First-principles data

In4Sc5Y (P4/mmm, #123) by r²SCAN => log moment slope with log volume 0.25, hydrostatic bulk modulus 64.6 GPa
Fe2Nb (Fd-3m, #227) by r²SCAN => states at the Fermi level 1.07 per eV per atom
Rh3Ir7 (C2/m) by r²SCAN => elastic constant (C11) 649 GPa, elastic constant (C12) 237 GPa, elastic constant (C13) 166 GPa, elastic constant (C22) 580 GPa, elastic constant (C23) 236 GPa, elastic constant (C33) 651 GPa
D022 VPd3 (I4/mmm) by r²SCAN => mean Bader basin volume (V) 10.1 Å³, mean Bader basin volume (Pd) 16.0 Å³
B4Rh4Th (P42/nmc, #137) by r²SCAN => elastic constant (C11) 451 GPa, elastic constant (C12) 142 GPa, elastic constant (C13) 162 GPa, elastic constant (C33) 405 GPa, elastic constant (C44) 67.2 GPa, elastic constant (C66) 107 GPa
ScMg2Rh (P4mm) by r²SCAN => volume 19.4 Å³/atom
Be2PtZr2 (P4/mbm, #127) by r²SCAN => resistivity times mean free path along worst axis 37.0 ×10⁻¹⁶ Ω m²
LaPd2Ag (Pmmn) by r²SCAN => absorption of a small sphere in water (400 to 700 nm) 17 μm²/μm³, absorption of a small sphere in water (700 to 1350 nm) 7.0 μm²/μm³
C7H7N3O6 (P-1, #2) by HSE06 => computed band gap 3.40 eV
AsBrF6Hg (P1, #1) by r2SCAN+rVV10 => electron density of states mass 0.60 m_e, effective density of conduction states at 300 K 1.2e+19 per cm³, distance to the next conduction band 3.13 eV, hole mass 6.8 m_e, hole density of states mass 12 m_e, effective density of valence states at 300 K 1e+21 per cm³
Ge4IrPt3Sr2 (P-4m2, #115) by r²SCAN => width of hyperbolic range 0.06 eV, mean interband ε2 from 800 to 2500 nm 38
AcClO3Se (Pnma, #62) by r²SCAN => electrons per atom (filled shells, Ac 6d) 1.1, band centre from the valence band top (filled shells, Ac 6d) -2.40 eV, electrons per atom (filled shells, Ac 5f) 0.4, band centre from the valence band top (filled shells, Ac 5f) -1.82 eV, electrons per atom (filled shells, Se 4p) 2.1, band centre from the valence band top (filled shells, Se 4p) -4.38 eV
BLi (P63/mmc, #194) by r²SCAN => mean Bader charge (Li) 0.86 e, mean Bader charge (B) -0.86 e
LiN2NaO6 (C2/c, #15) by r²SCAN => distance to the next valence band 0.00 eV
CoMgSn (Pnma, #62) by r²SCAN => shear modulus 44.4 GPa, Young's modulus 110 GPa, Poisson ratio 0.24, density 6.00 g/cm³, hydrostatic bulk modulus 69.5 GPa, universal anisotropy index 0.26
OPd2Y4 (P21/m, #11) by r²SCAN => mean Bader basin volume (Y) 18.8 Å³, mean Bader basin volume (Pd) 38.1 Å³, mean Bader basin volume (O) 13.8 Å³